{"compound": "tungsten disulphide", "system": "two-dimensional (2D) nanosheet, under an in-plane biaxial strain of +3%", "method": "LDA", "⟨d_NN⟩ [angstrom]": 2.403, "thickness between the outermost atoms [angstrom]": 3.051, "minimum first-shell coordination distance d_min of W [angstrom]": 2.403, "longest W bond length in the first coordination shell [angstrom]": 2.403}
{"compound": "Pt3Pd", "space_group": "Cmmm", "system": "+1% strain along [100], no Poisson relaxation", "method": "PBEsol", "⟨d_NN⟩ [angstrom]": 2.755, "minimum first-shell coordination distance d_min of Pd [angstrom]": 2.755, "longest Pd bond length in the first coordination shell [angstrom]": 2.797}
{"compound": "Ga2PAs", "space_group": "Cm", "system": "+3.6% biaxial strain in the (010) plane, other dimensions held", "method": "PBEsol", "⟨d_NN⟩ [angstrom]": 2.413, "minimum first-shell coordination distance d_min of P [angstrom]": 2.387, "longest P bond length in the first coordination shell [angstrom]": 2.453}
{"compound": "ZrSSe", "system": "sheet", "method": "PBEsol", "⟨d_NN⟩ [angstrom]": 2.589, "thickness between the outermost atoms [angstrom]": 3.238, "unit cell dimension a [angstrom]": 3.682, "unit cell dimension b [angstrom]": 6.374, "mean distance between the zirconium site and the 6 closest atoms [angstrom]": 2.611}
{"compound": "nickel antimonide", "space_group": "P63/mmc", "system": "fixed PdSb cell", "method": "PBEsol", "⟨d_NN⟩ [angstrom]": 2.739, "mean distance between the nickel site and the 8 closest atoms [angstrom]": 2.751}
{"compound": "CrPtS4", "space_group": "P2/m", "system": "+1.5% strain along [001], no Poisson relaxation", "method": "rev-vdW-DF2", "⟨d_NN⟩ [angstrom]": 2.378, "minimum first-shell coordination distance d_min of S [angstrom]": 2.373, "longest S bond length in the first coordination shell [angstrom]": 2.417}
{"compound": "ZrTiSe4", "space_group": "P-3m1", "system": "on the lattice of ZrSnSe4", "method": "PBE+D3(BJ)", "⟨d_NN⟩ [angstrom]": 2.658, "mean distance between the titanium site and the 6 closest atoms [angstrom]": 2.616}
{"compound": "TiCo2Pd", "space_group": "P4mm", "system": "fixed MnCo2Pd cell", "method": "PBE", "⟨d_NN⟩ [angstrom]": 2.501, "mean distance between the titanium site and the 13 closest atoms [angstrom]": 2.718}
{"compound": "Hf4Ti3C3N4", "space_group": "I4mm", "system": "on the lattice of Hf4Zr3C3N4", "method": "PBE", "⟨d_NN⟩ [angstrom]": 2.242, "mean distance between the titanium site and the 6 closest atoms [angstrom]": 2.294}
{"compound": "PbGe", "space_group": "I-4m2", "system": "fixed PbSn cell", "method": "PBE", "⟨d_NN⟩ [angstrom]": 3.158, "mean distance between the germanium site and the 6 closest atoms [angstrom]": 3.205}
{"compound": "Li2TaNbO6", "space_group": "R-3", "system": "(0001)-plane biaxial strain: +3%, cell clamped out of plane", "method": "PBE", "⟨d_NN⟩ [angstrom]": 2.039, "minimum first-shell coordination distance d_min of Ta [angstrom]": 2.016, "longest Ta bond length in the first coordination shell [angstrom]": 2.016}
{"compound": "Ti2Ru4PtAl3", "space_group": "R3m", "system": "+3% uniaxial strain along [0001], other dimensions held", "method": "r²SCAN", "⟨d_NN⟩ [angstrom]": 2.609, "minimum first-shell coordination distance d_min of Ru [angstrom]": 2.592, "longest Ru bond length in the first coordination shell [angstrom]": 3.077}
{"compound": "Zn2PbGeO6", "space_group": "R3", "system": "fixed Zn2SnGeO6 cell", "method": "PBEsol", "⟨d_NN⟩ [angstrom]": 1.930, "mean distance between the lead site and the 6 closest atoms [angstrom]": 2.166}
{"compound": "HfZrN2", "space_group": "C2/m", "system": "-3.6% uniaxial strain along [010], other dimensions held", "method": "PBE", "⟨d_NN⟩ [angstrom]": 2.221, "minimum first-shell coordination distance d_min of Zr [angstrom]": 2.238, "longest Zr bond length in the first coordination shell [angstrom]": 2.299}
{"compound": "BeAu2SiC2", "space_group": "P-6m2", "system": "on the lattice of BeAg2SiC2", "method": "rev-vdW-DF2", "⟨d_NN⟩ [angstrom]": 2.083, "mean distance between the gold site and the 6 closest atoms [angstrom]": 2.676}
{"compound": "Sb2SSeI2", "system": "sheet, +3% biaxial strain in its plane", "method": "PBE+D3(BJ)", "⟨d_NN⟩ [angstrom]": 2.748, "thickness between the outermost atoms [angstrom]": 10.97, "minimum first-shell coordination distance d_min of Se [angstrom]": 2.632, "longest Se bond length in the first coordination shell [angstrom]": 2.835}
{"compound": "W4S3Te5", "space_group": "Pm", "system": "+2% strain along [010], no Poisson relaxation", "method": "r2SCAN+D3(BJ)", "⟨d_NN⟩ [angstrom]": 2.581, "minimum first-shell coordination distance d_min of W [angstrom]": 2.391, "longest W bond length in the first coordination shell [angstrom]": 2.851}
{"compound": "CsAuBr2Cl", "space_group": "Cm", "system": "shear strain of +3.38% between the [100] and [010] directions", "method": "PBEsol", "⟨d_NN⟩ [angstrom]": 2.681, "minimum first-shell coordination distance d_min of Cs [angstrom]": 3.724, "longest Cs bond length in the first coordination shell [angstrom]": 3.923}
{"compound": "La2PtTiS6", "space_group": "Fm-3m", "system": "on the lattice of La2NiTiS6", "method": "PBEsol", "⟨d_NN⟩ [angstrom]": 2.473, "mean distance between the platinum site and the 6 closest atoms [angstrom]": 2.293}
{"compound": "zinc sulphide", "space_group": "Fm-3m", "system": "fixed AsS cell", "method": "PBE", "⟨d_NN⟩ [angstrom]": 2.681, "mean distance between the zinc site and the 6 closest atoms [angstrom]": 2.681}
{"compound": "YTl2GaSe4", "space_group": "P2/m", "system": "fixed ScTl2GaSe4 cell", "method": "PBEsol", "⟨d_NN⟩ [angstrom]": 2.783, "mean distance between the yttrium site and the 6 closest atoms [angstrom]": 2.791}
{"compound": "molybdenum disulphide", "system": "two-dimensional (2D) nanosheet", "method": "PBEsol", "⟨d_NN⟩ [angstrom]": 2.397, "thickness between the outermost atoms [angstrom]": 3.451, "unit cell dimension a [angstrom]": 3.132, "unit cell dimension b [angstrom]": 5.655, "mean distance between the molybdenum site and the 8 closest atoms [angstrom]": 2.502}
{"compound": "pyrochlore lutetium titanate", "system": "(001)-plane biaxial strain: -3%, cell clamped out of plane", "method": "PBEsol", "⟨d_NN⟩ [angstrom]": 1.963, "minimum first-shell coordination distance d_min of Lu [angstrom]": 2.105, "longest Lu bond length in the first coordination shell [angstrom]": 2.346}
{"compound": "Sn5S4Se", "space_group": "Immm", "system": "(001)-plane biaxial strain: +2%, cell clamped out of plane", "method": "PBE", "⟨d_NN⟩ [angstrom]": 2.954, "minimum first-shell coordination distance d_min of Se [angstrom]": 3.008, "longest Se bond length in the first coordination shell [angstrom]": 3.037}